With r²SCAN+rVV10, we obtain for BCl3/Pt(111), clean surface (coverage 0.94 per nm², intact) a shortest bond from adsorbate Cl to surface Pt of 2.44 Å, a shortest bond from adsorbate B to surface Pt of 2.08 Å and a largest change in B-Cl bond length on adsorption of 0.189 Å.
Calculations on non-crystalline Os2Al3 (melt-quenched) with r²SCAN on PBEsol geometries (remark: a learned potential made the glass) yield a rough share of the projected density of states at the Fermi level (on Os) of 92 % and a rough share of the projected density of states at the Fermi level (on Al) of 8 %.